DFT-HSE06 predicts that In on P's site near the interface of Al2O3 on In-terminated InP(001) (1.1 Å into the InP from interface 2, the lower cation-terminated (001) face of InP against Al2O3, at a site bonded to 4 In) (remark: one site in one model; a metastable level; includes a wider rearrangement of the stack; this method missed its lab check; includes rebonding) has a vertical level above valence band of InP (charge +4 to +3) of 1.06 eV, a relaxation energy after the vertical transition (charge +4 to +3) of 0.94 eV and a mass-weighted displacement ΔQ between the charge states (+4/+3) of 15.1 amu^½ Å.